Calculated properties

According to r²SCAN + harmonic transition-state theory, oxygen vacancy near the a-Al2O3/a-InGa3Zn2O8 interface (2.0 Å into the amorphous Al2O3 from interface 1, total charge +2, reaction: H in the O vacancy + H on a nearby anion → the vacancy + H2) (remark: one path at one site in one model; only H's modes are counted; no tunnelling; not checked against measurements) has a kinetic isotope effect on the forward rate, hydrogen over deuterium (at 125 °C) of 3.2, a kinetic isotope effect on the forward rate, hydrogen over deuterium (at 400 °C) of 2.1, a kinetic isotope effect on the reverse rate, hydrogen over deuterium (at 125 °C) of 2.2 and a kinetic isotope effect on the reverse rate, hydrogen over deuterium (at 400 °C) of 2.0.

At the r²SCAN + harmonic transition-state theory level, oxygen vacancy near the a-SiO2/a-InGaZnO4 interface (3.1 Å into the amorphous InGaZnO4 from interface 2, total charge +2, reaction: H in the O vacancy + H on a nearby anion → the vacancy + H2) (remark: one path at one site in one model; the H2 is bound to the site; the reactants have a lower arrangement; only H's modes are counted, with one too many at the saddle; no tunnelling; not checked against measurements) shows a kinetic isotope effect on the forward rate, hydrogen over deuterium (at 125 °C) of 1.5 and a kinetic isotope effect on the forward rate, hydrogen over deuterium (at 400 °C) of 1.2.

According to r²SCAN + harmonic transition-state theory, a C dangling bond back-bonded to three Si atoms near the Al2O3/4H-SiC(0001) interface (1.0 Å into the 4H-SiC from interface 2, the C face, (000-1), of 4H-SiC against Al2O3, total charge +1, reaction: among the atoms of C-H + H in a bond of the channel, a step that breaks C-Si, C-H and Si-H and forms C-H, C-Si and O-Al) (remark: one path at one site in one model; a more direct path may be much lower; only H's modes are counted; no tunnelling; the same calculation in HSE06 missed its lab check) has a kinetic isotope effect on the forward rate, hydrogen over deuterium (at 125 °C) of 2.9, a kinetic isotope effect on the forward rate, hydrogen over deuterium (at 400 °C) of 2.0, a kinetic isotope effect on the reverse rate, hydrogen over deuterium (at 125 °C) of 2.8 and a kinetic isotope effect on the reverse rate, hydrogen over deuterium (at 400 °C) of 2.0.

At the r²SCAN + harmonic transition-state theory level, a Si dangling bond (backed by two O and one Si) near the interface of SiO2 on Si(110) (1.4 Å into the amorphous SiO2 from interface 1, total charge 0, reaction: Si• + H2 → Si-H + H) (remark: one path at one site in one model; the released atom ends up bonded, not free; only H's modes are counted; no tunnelling; the same calculation in HSE06 missed its lab check) shows a kinetic isotope effect on the forward rate, hydrogen over deuterium (at 125 °C) of 4.2, a kinetic isotope effect on the forward rate, hydrogen over deuterium (at 400 °C) of 2.7, a kinetic isotope effect on the reverse rate, hydrogen over deuterium (at 125 °C) of 2.7 and a kinetic isotope effect on the reverse rate, hydrogen over deuterium (at 400 °C) of 1.9.

At the r²SCAN + harmonic transition-state theory level, an O vacancy near the interface of amorphous Al2O3 on amorphous SiO2 (1.2 Å into the amorphous Al2O3 from interface 1, total charge +1, reaction: H in the O vacancy → the vacancy + H on a nearby anion) (remark: one path at one site in one model; an end point may not be fully relaxed; may include a change elsewhere in the stack; only H's modes are counted; no tunnelling; not checked against measurements) shows a kinetic isotope effect on the forward rate, hydrogen over deuterium (at 125 °C) of 1.7, a kinetic isotope effect on the forward rate, hydrogen over deuterium (at 400 °C) of 1.5, a kinetic isotope effect on the reverse rate, hydrogen over deuterium (at 125 °C) of 3.3 and a kinetic isotope effect on the reverse rate, hydrogen over deuterium (at 400 °C) of 2.2.

At the r²SCAN + harmonic transition-state theory level, a regular near-interface Si–Si bond in SiO2/Si0.75Ge0.25(001) (Si0.75Ge0.25 pseudomorphic to Si) (1.6 Å into the Si0.75Ge0.25 from interface 1, total charge 0, reaction: Si-Si + HF → Si-F + H-Si) (remark: one path at one site in one model; only H's modes are counted; no tunnelling; not checked against measurements) shows a kinetic isotope effect on the forward rate, hydrogen over deuterium (at 125 °C) of 3.6 and a kinetic isotope effect on the forward rate, hydrogen over deuterium (at 400 °C) of 2.3.

At the r²SCAN + harmonic transition-state theory level, an O vacancy near the interface of amorphous ZrO2 on amorphous SiO2 (2.0 Å into the amorphous ZrO2 from interface 1, total charge +1, reaction: H in the O vacancy → the vacancy + H on a nearby anion) (remark: one path at one site in one model; only H's modes are counted; no tunnelling; not checked against measurements) shows a kinetic isotope effect on the forward rate, hydrogen over deuterium (at 125 °C) of 1.8 and a kinetic isotope effect on the forward rate, hydrogen over deuterium (at 400 °C) of 1.6.

At the r²SCAN + harmonic transition-state theory level, a Ge_2Si≡Ge• centre near the interface of SiO2 on relaxed Si0.25Ge0.75(001) (0.5 Å into the Si0.25Ge0.75 from interface 2, total charge 0, reaction: Ge• + H2 → Ge-H + H) (remark: one path at one site in one model; the released atom ends up bonded, not free; more than one step, with one saddle converged; only H's modes are counted; no tunnelling; the same calculation in HSE06 missed its lab check) shows a kinetic isotope effect on the forward rate, hydrogen over deuterium (at 125 °C) of 4.0 and a kinetic isotope effect on the forward rate, hydrogen over deuterium (at 400 °C) of 2.7.

At the r²SCAN + harmonic transition-state theory level, an N vacancy near the interface of a Si3N4 layer on the polar faces of GaN (1.8 Å into the amorphous Si3N4 from interface 2, the N face, (000-1), of GaN against Si3N4, total charge +2, reaction: H in the N vacancy → the vacancy + H on a nearby anion) (remark: one path at one site in one model; only H's modes are counted; no tunnelling; not checked against measurements) shows a kinetic isotope effect on the forward rate, hydrogen over deuterium (at 125 °C) of 2.0, a kinetic isotope effect on the forward rate, hydrogen over deuterium (at 400 °C) of 1.7, a kinetic isotope effect on the reverse rate, hydrogen over deuterium (at 125 °C) of 3.6 and a kinetic isotope effect on the reverse rate, hydrogen over deuterium (at 400 °C) of 2.2.

According to r²SCAN + harmonic transition-state theory, oxygen vacancy near the a-La2O3/a-SiO2 interface (1.8 Å into the amorphous La2O3 from interface 1, total charge 0, reaction: the O vacancy + H2 → 2 H on its cations) (remark: one path at one site in one model; a lower spin state wasn't relaxed; only H's modes are counted, with one too many at the saddle; no tunnelling; not checked against measurements) has a kinetic isotope effect on the forward rate, hydrogen over deuterium (at 125 °C) of 1.1 and a kinetic isotope effect on the forward rate, hydrogen over deuterium (at 400 °C) of 1.0.

At the r²SCAN + harmonic transition-state theory level, an O vacancy near the interface of amorphous HfO2 on amorphous InGaZn4O7 (6.7 Å into the amorphous InGaZn4O7 from interface 1, total charge +2, reaction: H in the O vacancy + H on a nearby anion → the vacancy + H2) (remark: one path at one site in one model; an end point may not be fully relaxed; may include a change elsewhere in the stack; the reactants have a lower arrangement; only H's modes are counted, with one too many at the saddle; no tunnelling; not checked against measurements) shows a kinetic isotope effect on the forward rate, hydrogen over deuterium (at 125 °C) of 2.1 and a kinetic isotope effect on the forward rate, hydrogen over deuterium (at 400 °C) of 1.5.

At the r²SCAN + harmonic transition-state theory level, the AsGaIn≡As• defect near the interface of Al2O3 on As-ended In0.5Ga0.5As(001) (1.3 Å into the In0.5Ga0.5As from interface 1, the upper As-terminated (001) face of In0.5Ga0.5As against Al2O3, total charge 0, reaction: As• + H2 → As-H + H) (remark: one path at one site in one model; the released atom ends up bonded, not free; the reactants have a lower arrangement; only H's modes are counted; no tunnelling; not checked against measurements) shows a kinetic isotope effect on the forward rate, hydrogen over deuterium (at 125 °C) of 5.4 and a kinetic isotope effect on the forward rate, hydrogen over deuterium (at 400 °C) of 3.0.

According to r²SCAN + harmonic transition-state theory, V_O near the interfaces of a HfO2/SiO2 bilayer on Si(001) (1.6 Å into the amorphous HfO2 from interface 2, the first interface of SiO2 with HfO2, total charge +1, reaction: H in the O vacancy → the vacancy + H on a nearby anion) (remark: one path at one site in one model; an end point may not be fully relaxed; only H's modes are counted; no tunnelling; not checked against measurements) has a kinetic isotope effect on the forward rate, hydrogen over deuterium (at 125 °C) of 1.5, a kinetic isotope effect on the forward rate, hydrogen over deuterium (at 400 °C) of 1.4, a kinetic isotope effect on the reverse rate, hydrogen over deuterium (at 125 °C) of 3.6 and a kinetic isotope effect on the reverse rate, hydrogen over deuterium (at 400 °C) of 2.3.

According to r²SCAN + harmonic transition-state theory, non-defect Hf-O bond near the interface of a-In3GaZn2O8 covered by a-HfO2 (0.8 Å into the amorphous HfO2 from interface 1, total charge 0, reaction: Hf-O + H2 → Hf-H + H-O) (remark: one path at one site in one model; only H's modes are counted, with one too many at the saddle; no tunnelling; not checked against measurements) has a kinetic isotope effect on the forward rate, hydrogen over deuterium (at 125 °C) of 1.9, a kinetic isotope effect on the forward rate, hydrogen over deuterium (at 400 °C) of 1.6, a kinetic isotope effect on the reverse rate, hydrogen over deuterium (at 125 °C) of 2.5 and a kinetic isotope effect on the reverse rate, hydrogen over deuterium (at 400 °C) of 1.6.

At the r²SCAN + harmonic transition-state theory level, a C dangling bond (backed by three C, a C on a Si site of the top layer) near the interface of SiO2 on the polar faces of 4H-SiC (model 4) (0.9 Å into the 4H-SiC from interface 1, the Si face, (0001), of 4H-SiC against SiO2, total charge 0, reaction: C-H + H2O → C-OH + H2) (remark: one path at one site in one model; only H's modes are counted; no tunnelling; not checked against measurements) shows a kinetic isotope effect on the forward rate, hydrogen over deuterium (at 125 °C) of 4.9 and a kinetic isotope effect on the forward rate, hydrogen over deuterium (at 400 °C) of 2.6.

According to r²SCAN + harmonic transition-state theory, an N dangling bond (backed by three Ga) near the interface of Al2O3 on GaN(0001) (1.1 Å into the GaN from interface 2, the N face, (000-1), of GaN against Al2O3, total charge +1, reaction: among the atoms of N-H + H on an anion, a step that breaks N-H and O-H and forms N-H, Al-O and O-H) (remark: one path at one site in one model; a more direct path may be much lower; the reactants have a lower arrangement; only H's modes are counted; no tunnelling; not checked against measurements) has a kinetic isotope effect on the forward rate, hydrogen over deuterium (at 125 °C) of 4.4 and a kinetic isotope effect on the forward rate, hydrogen over deuterium (at 400 °C) of 2.6.

At the r²SCAN + harmonic transition-state theory level, an O vacancy near the amorphous-Al2O3/bixbyite-In2O3(001) interface (2.5 Å into the bixbyite In2O3 from interface 2, total charge +1, reaction: H in the O vacancy → the vacancy + H on a nearby anion) (remark: one path at one site in one model; only H's modes are counted; no tunnelling; not checked against measurements) shows a kinetic isotope effect on the forward rate, hydrogen over deuterium (at 125 °C) of 1.6 and a kinetic isotope effect on the forward rate, hydrogen over deuterium (at 400 °C) of 1.5.

According to r²SCAN + harmonic transition-state theory, non-defect Al-O bond near the interface of a-InGaZn4O7 covered by a-Al2O3 (2.9 Å into the amorphous Al2O3 from interface 1, total charge 0, reaction: Al-O + H2O → Al-OH + H-O) (remark: one path at one site in one model; the bonds that change differ from those named; more than one step, with one saddle converged; only H's modes are counted, with one too many at the saddle; no tunnelling; not checked against measurements) has a kinetic isotope effect on the forward rate, hydrogen over deuterium (at 125 °C) of 0.9, a kinetic isotope effect on the forward rate, hydrogen over deuterium (at 400 °C) of 1.0, a kinetic isotope effect on the reverse rate, hydrogen over deuterium (at 125 °C) of 0.9 and a kinetic isotope effect on the reverse rate, hydrogen over deuterium (at 400 °C) of 0.9.

According to r²SCAN + harmonic transition-state theory, a Si dangling bond (backed by two N and one O) near the interface of Si2N2O on Si(001) (3.5 Å into the amorphous Si2N2O from interface 1, total charge 0, reaction: Si• + HF → Si-F + H) (remark: one path at one site in one model; the released atom ends up bonded, not free; an end point may not be fully relaxed; only H's modes are counted; no tunnelling; not checked against measurements) has a kinetic isotope effect on the forward rate, hydrogen over deuterium (at 125 °C) of 4.4, a kinetic isotope effect on the forward rate, hydrogen over deuterium (at 400 °C) of 2.6, a kinetic isotope effect on the reverse rate, hydrogen over deuterium (at 125 °C) of 1.4 and a kinetic isotope effect on the reverse rate, hydrogen over deuterium (at 400 °C) of 1.4.

According to r²SCAN + harmonic transition-state theory, an O vacancy near the interface of SiO2 on the polar faces of GaN (1.2 Å into the amorphous SiO2 from interface 1, the Ga face, (0001), of GaN against SiO2, total charge +1, reaction: H in the O vacancy → the vacancy + H on a nearby anion) (remark: one path at one site in one model; only H's modes are counted; no tunnelling; not checked against measurements) has a kinetic isotope effect on the forward rate, hydrogen over deuterium (at 125 °C) of 2.0 and a kinetic isotope effect on the forward rate, hydrogen over deuterium (at 400 °C) of 1.6.